Calculated properties

crystal  system  functional  remark  segregation energy from an interstitial site in bulk Rh (negative if bound) (most stable site) [eV]
H in the symmetric tilt Σ3(112)/[1-10] GB of fcc Rh  one solute atom per 0.71 nm²  GGA-PBEsol  the same calculation in r2SCAN missed its lab check  -0.25